Computed values

Task: estimate the optB88-vdW result for trigonal hafnium tin selenide (HfSnSe<sub>4</sub>) in P-3m1 (-0.8% (0001) biaxial strain).
Answer: harmonic average of the effective mass of holes over crystal directions 0.274 m_0

Q: What does GGA-PBEsol give for a two-dimensional crystal of Sb<sub>2</sub>Te<sub>3</sub> (remark: doubtful)?
A: The harmonic average of the effective mass of holes over crystal directions is 0.494 m_0.

Task: estimate the r²SCAN result for orthorhombic strontium zirconium titanium oxide (Sr<sub>3</sub>ZrTi<sub>2</sub>O<sub>9</sub>) in Cmmm (-2.25% equibiaxial strain in (001), other strain components zero) (remark: doubtful).
Answer: harmonic average of the effective mass of holes over crystal directions 1.240 m_0

Q: What does optB88-vdW give for tetragonal GaBAs<sub>2</sub> in P-4m2?
A: The harmonic average of the effective mass of holes over crystal directions is 0.132 m_0.

Q: What does GGA-PBEsol give for trigonal AlNO<sub>4</sub> in P3<sub>2</sub>21 (remark: doubtful)?
A: The harmonic average of the effective mass of holes over crystal directions is 5.736 m_0.

Task: estimate the GGA-PBE result for cubic Ge<sub>5</sub>SiN<sub>8</sub> in F-43m (-3% (001) biaxial strain) (remark: doubtful).
Answer: harmonic average of the effective mass of holes over crystal directions 0.699 m_0 and strain-induced change in total energy 25.30 meV per atom

Q: What does mBJ give for laffittite (AgHgAsS<sub>3</sub>)?
A: The harmonic average of the effective mass of holes over crystal directions is 1.345 m_0.

Task: estimate the PBEsol+D3 result for orthorhombic AlB<sub>3</sub>N<sub>3</sub>P in Pmm2 (at 3 GPa) (remark: doubtful).
Answer: harmonic average of the effective mass of holes over crystal directions 0.453 m_0

Task: estimate the LDA result for rhombohedral indium aluminum oxide (In<sub>3</sub>AlO<sub>6</sub>) in R3 (remark: doubtful).
Answer: harmonic average of the effective mass of holes over crystal directions 2.381 m_0

Task: estimate the GGA-PBE result for rhombohedral indium gallium oxide (InGaO<sub>3</sub>) in R32 (-2.4% (0001) biaxial strain) (remark: doubtful).
Answer: harmonic average of the effective mass of holes over crystal directions 2.304 m_0 and strain-induced change in total energy 15.68 meV per atom

Task: estimate the GGA-PBE result for a sheet of GaSBr (on the lattice of CrSBr).
Answer: harmonic average of the effective mass of holes over crystal directions 0.433 m_0

Q: What does GGA-PBE give for tetragonal BiSbO<sub>4</sub> in I4<sub>1</sub>/a?
A: The harmonic average of the effective mass of holes over crystal directions is 1.462 m_0.